DFT results

In experiments on CrCl3 (phase not stated), the cohesive energy is 3.19 eV per atom (heats of formation). When CrCl3 [C2/m] is calculated with r²SCAN, the cohesion energy is 3.37 eV per atom.

We ran r2SCAN+rVV10 on L21 Co2TiAl and found that its cohesion energy is 5.26 eV per atom.

We ran RPA on C15 ScIr2 (structure relaxed at the r²SCAN level) and found that its cohesion energy is 6.87 eV per atom.

When Zn3P2S8 [P-4n2] is calculated with r²SCAN, the cohesion energy is 3.24 eV per atom.

In experiments on OsO2 (P42/mnm), the cohesive energy is 5.47 eV per atom (heats of formation). When rutile-type osmium dioxide is calculated with r²SCAN, the cohesion energy is 5.65 eV per atom.

When Fe3C-type Pd3Si is calculated with r²SCAN, the cohesion energy is 4.85 eV per atom.

We ran r2SCAN+rVV10 on AuGa2 [Fm-3m] and found that its cohesion energy is 3.50 eV per atom.

Measurements on CaSe (Fm-3m) find a cohesive energy of 185 kcal/mol. We ran r2SCAN+rVV10 on NaCl-type calcium selenide and found that its cohesion energy is 4.79 eV per atom.

In experiments on GeO2 (P3121), the cohesive energy is 4.9094 eV per atom (hexagonal, 0 K). When α-quartz GeO2 [P3121] (on the r2SCAN structure) is calculated with RPA, the cohesion energy is 4.76 eV per atom.

When Ti2AlC MAX phase [P6_3/mmc] is calculated with r2SCAN+rVV10, the cohesion energy is 6.12 eV per atom.

When defect pyrochlore silver antimonate is calculated with r²SCAN, the cohesion energy is 3.91 eV per atom.

When K2EuGeSe5 [P2_1/c] is calculated with r2SCAN+rVV10, the cohesion energy is 3.63 eV per atom.

We ran r²SCAN on LaSbS2Br2 [P2_1/c] and found that its cohesion energy is 4.02 eV per atom.

When cesium hydroxide [Cmc2_1] is calculated with r²SCAN, the cohesion energy is 3.35 eV per atom.

When MgZn2-type HfMn2 is calculated with r²SCAN, the cohesion energy is 4.49 eV per atom.

Experimentally, CrS (phase not stated) has a cohesive energy of 824 kJ/mol (heats of formation). We ran r²SCAN on monoclinic chromium(II) sulfide and found that its cohesion energy is 4.10 eV per atom.